formula & space group & system & method & frequency ω at which the normalized cumulative κL of 100 nm grains reaches 50% [cm-1] & frequency ω at which the normalized cumulative κL of 100 nm grains reaches 90% [cm-1] \\
\hline
Ca3PtO6 & R-3 & at 300 K & r2SCAN & 68 & 182 \\
HfTi2Pd4Sb4 & I-42m & at 600 K & r2SCAN & 51 & 101 \\
KCrSnS4 & Pm & 300 K & r2SCAN & 71 & 203 \\
beta-copper(II) niobate & - & 300 K & r2SCAN & 86 & 263 \\